First-principles data

compound; case; functional; remark; result
bare (110)-oriented molybdenum surface; "C atom (in C2H6N; bonded to 3 H and N; one of 4 alike) of reacted Sn(NMe2)4 (split into C4H12N2Sn (on Mo) and 2 × C2H6N (on Mo)), coverage 0.89 per nm²"; r2SCAN+rVV10; other products may be lower; "C-H bond distance 1.10 Å; C-N bond distance 1.47 Å; height relative to the topmost heavy atom of the surface before adsorption 2.8 Å"
bare TiN(100); "C atom (bonded to 3 H and C; one of 3 alike) of intact adsorbed AlEt3, coverage 0.86 per nm²"; r2SCAN+rVV10; -; "C-H bond distance 1.09 Å; carbon–carbon bond length 1.54 Å; height relative to the topmost heavy atom of the surface before adsorption 3.3 Å"